Computed values

At the r²SCAN level, Ba2La2Ag2SeS5 [Cm] (remark: doubtful) shows a hole mass (harmonic mean over directions) of 0.647 m_e.
According to GGA-PBEsol, Na3TaSe2Po2 [Fmm2] has a hole mass (harmonic mean over directions) of 0.363 m_e, a shear modulus (Hill average) of 7.01 GPa, a Young's modulus (Hill average) of 18.74 GPa, a Poisson's ratio (Hill average) of 0.336 and a longitudinal speed of sound in a polycrystal of 2.213 km/s.
According to rVV10, PtS6F2 [C2/m] has a hole mass (harmonic mean over directions) of 1.121 m_e.
According to GGA-PBEsol, MgInAlTe4 [I-4] has a hole mass (harmonic mean over directions) of 0.308 m_e, a shear modulus (Hill average) of 13.29 GPa, a Young's modulus (Hill average) of 34.03 GPa, an elastic constant C11 of 36.85 GPa and an elastic constant C12 of 15.20 GPa.
According to GGA-PBEsol, Mg4HfGe3O12 [P-1] (remark: doubtful) has a hole mass (harmonic mean over directions) of 1.729 m_e.
According to GGA-PBEsol, LaAlCO [P6_3mc] has a hole mass (harmonic mean over directions) of 1.392 m_e, a shear modulus (Hill average) of 69.12 GPa, a Young's modulus (Hill average) of 177.4 GPa, an elastic constant C11 of 215.6 GPa and an elastic constant C12 of 91.89 GPa.
According to r²SCAN, RbLi7O4 [P-43m] has a hole mass (harmonic mean over directions) of 2.345 m_e.
According to LDA, CsAcO2 [P6_3/mmc] has a hole mass (harmonic mean over directions) of 1.812 m_e, a shear modulus (Hill average) of 26.70 GPa, a Young's modulus (Hill average) of 71.08 GPa, an elastic constant C11 of 144.9 GPa and an elastic constant C12 of 61.56 GPa.
At the r²SCAN+D3(BJ)-ATM level, BaCdOS [P63mc] (remark: doubtful) shows a hole mass (harmonic mean over directions) of 1.125 m_e.
At the r²SCAN+SOC level, Rb2LaBiTe2S2 [P2/m] shows a hole mass (harmonic mean over directions) of 0.478 m_e.
According to r²SCAN, Na3BiS4 [I-42m] (remark: doubtful) has a hole mass (harmonic mean over directions) of 2.109 m_e.
At the vdW-DF3-opt2 level, CaGeTe2 [P4/mmm] shows a hole mass (harmonic mean over directions) of 0.128 m_e.
According to r²SCAN, Rb2P5N [Fmmm] (remark: doubtful) has a hole mass (harmonic mean over directions) of 0.469 m_e.
According to SCAN+rVV10, CsCaCO3F [P-6m2] (remark: doubtful) has a hole mass (harmonic mean over directions) of 1.669 m_e.
At the r²SCAN level, Cd3HgZn2Te5Se [Cm] shows a hole mass (harmonic mean over directions) of 0.191 m_e, a highest zone-centre vibration of the computed cell of 193.5 cm⁻¹ and an energy of mixing from Cd3HgZn2Te6 and Cd3HgZn2Se6 in the Cm structure of 7.865 meV/atom.
At the HLE17 level, SrMg5P4 [P-3m1] shows a hole mass (harmonic mean over directions) of 0.418 m_e.